{"formula": "low-density a-InGaZnO4 model with ρ = 5.24 g·cm⁻³", "case": "O atom (bonded to 2 In and 1 Ga; 2.93 Å from the defect) at an O vacancy holding one H (charge -1; as H on metal; the missing O was bonded to 2 Ga and 1 Zn; nearest metals Ga at 1.4 Å, Ga at 1.4 Å, Zn at 1.9 Å, Ga at 3.8 Å and In at 3.8 Å)", "xc": "r²SCAN", "remark": "not checked against measurements; a learned potential made the glass; metals trap two of the electrons, and in HSE06 such forms are almost never as stable as charge +1; without the cell's charged background, about 0.2 eV higher per unit of positive charge; with the core hole its sign may differ", "O 1s binding energy shift without final-state effects, relative to the O average in the defect-free film [eV]": -0.30, "O 1s binding energy shift in the initial-state approximation, relative to the same atom without the defect [eV]": -0.12}